Relaxed structures from a DFT study of PH3 adsorbed on GaAs(100)-(2×2), ending in As dimers with one H each

They can include metastable forms and reference structures, such as a clean host or a free molecule. Learned potentials proposed many of the starting structures, and made any amorphous part.

A slab (As40Ga32H11P), relaxed in r2SCAN+rVV10 with the first 36 atoms held:
84
Lattice="11.2952 0 0 0 11.2952 0 0 0 31" pbc="T T F"
H 3.93 3.989 5
H 10.189 4.482 5
H 9.578 9.637 5
H 4.541 10.13 5
As 6.582 0.918 6.049
As 1.889 1.906 6.049
As 0.935 6.565 6.049
As 7.537 7.554 6.049
As 3.645 3.647 6.444
As 10.473 4.824 6.444
As 9.293 9.295 6.444
As 4.826 10.472 6.444
Ga 2.819 0.202 7.573
Ga 5.653 2.621 7.573
Ga 0.199 2.83 7.589
Ga 2.625 5.642 7.589
Ga 8.466 5.85 7.573
Ga 0.005 8.269 7.573
Ga 5.846 8.477 7.589
Ga 8.273 11.289 7.589
As 9.883 1.412 8.899
As 7.059 4.236 8.864
As 4.236 7.059 8.899
As 1.412 9.883 8.864
As 4.236 1.412 9.125
As 9.883 7.059 9.125
As 1.412 4.236 9.158
As 7.059 9.883 9.158
Ga 0 0 10.434
Ga 5.648 0 10.434
Ga 2.824 2.824 10.434
Ga 8.471 2.824 10.434
Ga 0 5.648 10.434
Ga 5.648 5.648 10.434
Ga 2.824 8.471 10.434
Ga 8.471 8.471 10.434
As 4.288 4.192 11.839
As 9.831 4.279 11.838
As 9.934 9.841 11.839
As 4.185 9.926 11.84
As 1.453 1.362 11.853
As 7.018 1.462 11.853
As 7.1 7.01 11.853
As 1.372 7.109 11.854
Ga 8.495 0.006 13.115
Ga 11.271 2.819 13.112
Ga 2.85 5.652 13.114
Ga 5.624 8.466 13.116
Ga 5.653 2.852 13.402
Ga 8.463 5.618 13.399
Ga 0.002 8.496 13.399
Ga 2.824 11.272 13.4
As 1.412 4.235 14.435
As 7.059 9.884 14.439
As 9.878 1.419 14.482
As 4.244 7.051 14.486
As 4.237 1.416 14.87
As 7.058 4.235 14.912
As 9.878 7.057 14.862
As 1.413 9.885 14.902
Ga 11.265 0.242 16.092
Ga 8.497 2.59 16.114
Ga 2.582 2.861 16.067
Ga 0.234 5.613 16.059
Ga 5.622 5.879 16.123
Ga 2.855 8.231 16.09
Ga 8.231 8.502 16.064
Ga 5.886 11.261 16.068
As 10.485 3.645 17.221
As 3.619 4.837 17.226
As 4.83 9.296 17.217
As 9.297 10.46 17.211
As 7.557 0.893 17.625
As 0.93 1.91 17.625
As 1.879 6.57 17.618
As 6.575 7.57 17.632
H 9.616 10.11 18.647
H 10.186 4.002 18.659
H 3.895 4.489 18.671
H 4.51 9.647 18.652
P 6.789 3.95 19.243
H 5.874 3 19.765
H 7.833 3.564 20.122
H 6.33 5.004 20.076

A slab (As40Ga32H11P), relaxed in r2SCAN+rVV10 with the first 36 atoms held:
84
Lattice="11.2952 0 0 0 11.2952 0 0 0 31" pbc="T T F"
H 3.93 3.989 5
H 10.189 4.482 5
H 9.578 9.637 5
H 4.541 10.13 5
As 6.582 0.918 6.049
As 1.889 1.906 6.049
As 0.935 6.565 6.049
As 7.537 7.554 6.049
As 3.645 3.647 6.444
As 10.473 4.824 6.444
As 9.293 9.295 6.444
As 4.826 10.472 6.444
Ga 2.819 0.202 7.573
Ga 5.653 2.621 7.573
Ga 0.199 2.83 7.589
Ga 2.625 5.642 7.589
Ga 8.466 5.85 7.573
Ga 0.005 8.269 7.573
Ga 5.846 8.477 7.589
Ga 8.273 11.289 7.589
As 9.883 1.412 8.899
As 7.059 4.236 8.864
As 4.236 7.059 8.899
As 1.412 9.883 8.864
As 4.236 1.412 9.125
As 9.883 7.059 9.125
As 1.412 4.236 9.158
As 7.059 9.883 9.158
Ga 0 0 10.434
Ga 5.648 0 10.434
Ga 2.824 2.824 10.434
Ga 8.471 2.824 10.434
Ga 0 5.648 10.434
Ga 5.648 5.648 10.434
Ga 2.824 8.471 10.434
Ga 8.471 8.471 10.434
As 4.287 4.194 11.84
As 9.832 4.278 11.839
As 9.936 9.84 11.838
As 4.183 9.927 11.839
As 1.453 1.362 11.853
As 7.018 1.462 11.853
As 7.1 7.01 11.854
As 1.372 7.109 11.852
Ga 8.497 0.005 13.113
Ga 11.271 2.818 13.115
Ga 2.848 5.654 13.116
Ga 5.621 8.467 13.114
Ga 5.648 2.847 13.4
Ga 8.47 5.623 13.4
Ga 0.009 8.502 13.399
Ga 2.818 11.266 13.401
As 1.412 4.235 14.439
As 7.06 9.883 14.435
As 9.89 1.404 14.483
As 4.227 7.069 14.487
As 4.234 1.408 14.869
As 7.058 4.234 14.901
As 9.888 7.063 14.862
As 1.413 9.884 14.912
Ga 11.27 0.233 16.116
Ga 8.501 2.582 16.091
Ga 2.585 2.858 16.067
Ga 0.241 5.618 16.064
Ga 5.617 5.888 16.091
Ga 2.849 8.241 16.124
Ga 8.237 8.506 16.059
Ga 5.889 11.257 16.066
As 10.469 3.66 17.21
As 3.642 4.822 17.216
As 4.853 9.283 17.228
As 9.279 10.475 17.221
As 7.54 0.914 17.623
As 0.914 1.932 17.625
As 1.898 6.548 17.633
As 6.593 7.549 17.618
H 10.151 4.009 18.647
H 3.961 4.471 18.652
H 4.584 9.634 18.674
H 9.573 10.117 18.66
P 1.665 10.173 19.236
H 2.596 11.11 19.751
H 2.126 9.108 20.054
H 0.634 10.565 20.128

A slab (As40Ga32H11P), relaxed in r2SCAN+rVV10 with the first 36 atoms held:
84
Lattice="11.2952 0 0 0 11.2952 0 0 0 31" pbc="T T F"
H 3.93 3.989 5
H 10.189 4.482 5
H 9.578 9.637 5
H 4.541 10.13 5
As 6.582 0.918 6.049
As 1.889 1.906 6.049
As 0.935 6.565 6.049
As 7.537 7.554 6.049
As 3.645 3.647 6.444
As 10.473 4.824 6.444
As 9.293 9.295 6.444
As 4.826 10.472 6.444
Ga 2.819 0.202 7.573
Ga 5.653 2.621 7.573
Ga 0.199 2.83 7.589
Ga 2.625 5.642 7.589
Ga 8.466 5.85 7.573
Ga 0.005 8.269 7.573
Ga 5.846 8.477 7.589
Ga 8.273 11.289 7.589
As 9.883 1.412 8.899
As 7.059 4.236 8.864
As 4.236 7.059 8.899
As 1.412 9.883 8.864
As 4.236 1.412 9.125
As 9.883 7.059 9.125
As 1.412 4.236 9.158
As 7.059 9.883 9.158
Ga 0 0 10.434
Ga 5.648 0 10.434
Ga 2.824 2.824 10.434
Ga 8.471 2.824 10.434
Ga 0 5.648 10.434
Ga 5.648 5.648 10.434
Ga 2.824 8.471 10.434
Ga 8.471 8.471 10.434
As 4.29 4.191 11.84
As 9.829 4.28 11.839
As 9.935 9.84 11.839
As 4.184 9.927 11.839
As 1.453 1.363 11.853
As 7.019 1.462 11.853
As 7.1 7.009 11.854
As 1.371 7.109 11.852
Ga 8.494 0.003 13.114
Ga 11.27 2.82 13.111
Ga 2.846 5.65 13.111
Ga 5.625 8.469 13.114
Ga 5.654 2.85 13.403
Ga 8.465 5.62 13.403
Ga 0 8.494 13.4
Ga 2.823 11.272 13.4
As 1.41 4.236 14.435
As 7.06 9.883 14.441
As 9.882 1.413 14.479
As 4.235 7.059 14.477
As 4.239 1.413 14.868
As 7.059 4.235 14.915
As 9.881 7.056 14.867
As 1.412 9.883 14.901
Ga 11.268 0.24 16.094
Ga 8.511 2.586 16.109
Ga 2.585 2.86 16.062
Ga 0.235 5.609 16.065
Ga 5.611 5.89 16.104
Ga 2.851 8.232 16.094
Ga 8.233 8.503 16.067
Ga 5.889 11.262 16.07
As 10.496 3.638 17.227
As 3.621 4.835 17.22
As 4.828 9.297 17.217
As 9.292 10.467 17.216
As 7.552 0.903 17.63
As 0.941 1.905 17.621
As 1.883 6.567 17.62
As 6.572 7.567 17.628
H 6.504 3.996 18.412
H 10.188 3.986 18.663
H 3.918 4.483 18.659
H 4.508 9.645 18.653
H 9.609 10.117 18.652
P 7.234 4.432 19.551
H 6.116 5.1 20.114
H 6.99 3.224 20.258

A slab (As40Ga32H11P), relaxed in r2SCAN+rVV10 with the first 36 atoms held:
84
Lattice="11.2952 0 0 0 11.2952 0 0 0 31" pbc="T T F"
H 3.93 3.989 5
H 10.189 4.482 5
H 9.578 9.637 5
H 4.541 10.13 5
As 6.582 0.918 6.049
As 1.889 1.906 6.049
As 0.935 6.565 6.049
As 7.537 7.554 6.049
As 3.645 3.647 6.444
As 10.473 4.824 6.444
As 9.293 9.295 6.444
As 4.826 10.472 6.444
Ga 2.819 0.202 7.573
Ga 5.653 2.621 7.573
Ga 0.199 2.83 7.589
Ga 2.625 5.642 7.589
Ga 8.466 5.85 7.573
Ga 0.005 8.269 7.573
Ga 5.846 8.477 7.589
Ga 8.273 11.289 7.589
As 9.883 1.412 8.899
As 7.059 4.236 8.864
As 4.236 7.059 8.899
As 1.412 9.883 8.864
As 4.236 1.412 9.125
As 9.883 7.059 9.125
As 1.412 4.236 9.158
As 7.059 9.883 9.158
Ga 0 0 10.434
Ga 5.648 0 10.434
Ga 2.824 2.824 10.434
Ga 8.471 2.824 10.434
Ga 0 5.648 10.434
Ga 5.648 5.648 10.434
Ga 2.824 8.471 10.434
Ga 8.471 8.471 10.434
As 4.288 4.191 11.839
As 9.832 4.278 11.839
As 9.935 9.841 11.839
As 4.184 9.928 11.839
As 1.453 1.363 11.853
As 7.017 1.462 11.854
As 7.101 7.009 11.853
As 1.371 7.109 11.853
Ga 8.494 0.004 13.113
Ga 11.273 2.821 13.114
Ga 2.847 5.649 13.113
Ga 5.625 8.469 13.112
Ga 5.648 2.847 13.404
Ga 8.467 5.62 13.401
Ga 0.003 8.498 13.4
Ga 2.824 11.274 13.402
As 1.414 4.234 14.441
As 7.061 9.882 14.439
As 9.882 1.413 14.48
As 4.237 7.059 14.476
As 4.235 1.413 14.876
As 7.057 4.234 14.909
As 9.883 7.058 14.862
As 1.414 9.887 14.903
Ga 11.267 0.242 16.098
Ga 8.5 2.584 16.103
Ga 2.585 2.864 16.08
Ga 0.237 5.616 16.062
Ga 5.614 5.887 16.101
Ga 2.855 8.234 16.094
Ga 8.233 8.5 16.064
Ga 5.892 11.259 16.07
As 10.476 3.652 17.217
As 3.628 4.843 17.227
As 4.838 9.287 17.217
As 9.295 10.463 17.212
As 7.556 0.901 17.63
As 0.919 1.918 17.632
As 1.884 6.572 17.62
As 6.579 7.557 17.625
H 4.123 1.056 18.402
H 9.614 10.115 18.648
H 10.159 4.002 18.654
H 3.948 4.513 18.666
H 4.517 9.627 18.654
P 4.624 1.752 19.536
H 5.02 0.56 20.195
H 3.346 1.79 20.159
